- Y6Sb2AsTe3 [P-1], neutral Te-site vacancy (site 2 of 2), cell size N_atoms = 36: DFT (r2SCAN) average outward displacement of the defect's nearest neighbors -0.032 Å, largest atomic shift in the host crystal 0.070 Å
- MnIr5 [Cmmm], (010) surface, 5.7 Å film: DFT-PBEsol vacuum work function 5.36 eV
- Nb8AsP7 [P1], neutral Nb-site vacancy (site 1 of 5), 32-atom cell, μ_i = μ_i(pure element): DFT (r2SCAN) defect formation enthalpy ΔH_f 4.44 eV
- Al6GaP3As4 [P-1], neutral antisite Ga on the Al sublattice (next to 1 As and 5 P), cell size N_atoms = 28: hybrid DFT (HSE06) average DOS within approximately ±0.4 eV of the Fermi level 0.306 states/eV per atom
- In4RbI5 [I4/m], (100) surface plane, 10.9 Å slab: DFT (r2SCAN) valence band maximum below the vacuum level 4.97 eV
- TiSe [P-6m2], (11-20) surface, 10.1 Å film: hybrid DFT (HSE06) (remark: doubtful: it includes the strain energy of another functional's geometry) γ_surf 1.25 J m⁻²
- RhCo [P4/mmm]: hybrid DFT (HSE06) average DOS within approximately ±0.2 eV of the Fermi level 0.511 states/eV per atom, degree of spin polarisation around E_F -49.36 %, largest atomic spin magnetic moment 2.321 Bohr magnetons
- Ti6ZrHfGe4 [Amm2]: PET-OMAD-S (machine-learned potential) volume per atom 16.7 Å^3/atom
- Ir12Hf3Sc [P4/mmm], neutral Ir-site vacancy (site 4 of 5), 32-atom cell, μ_i = μ_i(pure element): DFT (r2SCAN) (remark: doubtful) defect formation enthalpy ΔH_f 2.37 eV
- Hf3Cu2Zn3 [P-62m]: DFT-PBEsol average DOS within approximately ±0.4 eV of the Fermi level 0.794 states/eV per atom
- MgZn3Si2O8 [C2], neutral Zn vacancy (site 1 of 2), 28-atom cell, from the pure elements: MACE-MPA-0+D3(BJ) (machine-learned potential) defect formation enthalpy ΔH_f 5.78 eV
- HgC4N2H4Br2 [C2/m], neutral C-site vacancy, cell size N_atoms = 26: M05-2X computed widest band gap in the vicinity of the Fermi level 4.833 eV, computed energy gap between occupied and unoccupied states 4.833 eV, largest atomic spin magnetic moment 0.750 Bohr magnetons
- Ga4PdSr [Cmcm]: BLYP average DOS within approximately ±0.4 eV of the Fermi level 0.374 states/eV per atom
- SnCdPb2S4 [Pmm2]: r²SCAN+rVV10+SOC computed energy gap between occupied and unoccupied states 0.022 eV
- BiLa3Se2 [P-3m1], (10-10) surface plane, 3.8 Å slab: DFT (LDA) vacuum work function 4.19 eV
- BiBr3 [R-3]: PET-OMAD-S+D3(BJ) (machine-learned potential) polycrystalline shear modulus in the Voigt-Reuss-Hill approximation 7.02 GPa, Hill Young's modulus E_H 18.01 GPa, single-crystal elastic constant C11 24.78 GPa, single-crystal elastic constant C12 10.79 GPa, single-crystal elastic constant C13 7.82 GPa, single-crystal elastic constant C33 22.18 GPa
- Sn3Si5C3Ge5 [Pm], Bi substituting for Ge (site 1 of 5), 1 out of 10: DFT-PBEsol average DOS within approximately ±0.4 eV of the Fermi level 0.172 states/eV per atom
- Ca2HgBr6 [C2/m], sheet, 2 layers: TASK electron affinity χ 4.57 eV
- Zn2Ga3Al6 [R-3m], neutral Ga-on-Zn antisite, 44-atom cell: DFT (r2SCAN) (remark: doubtful: the cell, or its vacuum, may be too small for this result) average outward displacement of the defect's nearest neighbors 0.015 Å
- NiPt7 [Fm-3m]: DFT-PBEsol average DOS within approximately ±0.4 eV of the Fermi level 1.438 states/eV per atom, degree of spin polarisation around E_F -22.42 %, largest atomic spin magnetic moment 0.919 Bohr magnetons
- Nb2GaC MAX phase [P63/mmc], Mg substituting for Nb, 1 in 16: hybrid DFT (HSE06) ΔE_sub 1.71 eV
- Hf3Sr3HO8 [I4/mcm], middle impurity pair: DFT (r2SCAN) shortest H–H distance 4.097 Å
- TiSn2O6 [P42/mnm], F substituting for O (site 2 of 2), 1 in 24: DFT (r2SCAN) net spin magnetisation per cell 1 Bohr magnetons, largest atomic spin magnetic moment 0.230 Bohr magnetons
- ZrNiP2 [P4/nmm], (100) surface plane, 5.4 Å slab: DFT (r2SCAN) average DOS within approximately ±0.2 eV of the Fermi level 0.603 states/eV per atom
- zinc silicate-V, Mn substituting for Si, 1 out of 4: AM05 (remark: doubtful: it includes the strain energy of another functional's geometry) ΔE_sub 4.08 eV
- Pt8Ir [I4/mmm], (001) surface plane, 7.8 Å slab: PET-MAD-S 1.6 (machine-learned potential) γ_surf 2.01 J m⁻²
- Al3Cu4 [R3m]: rMGGAC (remark: doubtful) average DOS within approximately ±0.4 eV of the Fermi level 0.244 states/eV per atom
- In3BiTe6, neutral Te-site vacancy (site 4 of 6) in a sheet, 40-atom cell, μ_i = μ_i(pure element): hybrid DFT (HSE06) (remark: doubtful: it includes the strain energy of another functional's geometry) defect formation enthalpy ΔH_f 1.45 eV
- ScAg3Zn2 [P63/mmc], (10-10) surface, 7.7 Å film: r²SCAN+D3(BJ)-ATM γ_surf 1.39 J m⁻²
- NiCoFe3Mn [P4mm], (110) surface plane, 3.5 Å slab: hybrid DFT (HSE06) computed band gap 0.00 eV
- PbSbO2I, film, in (110) orientation,, slab thickness of about 11 Å, indexed in the ordered cell, I atoms nearest the surface replaced with Cl: hybrid DFT (HSE06) computed band gap 3.35 eV
- Cu2Al [P-3m1], (10-10) surface, 10.7 Å film: MS-B86bl (remark: doubtful: it includes the strain energy of another functional's geometry) γ_surf 1.73 J m⁻²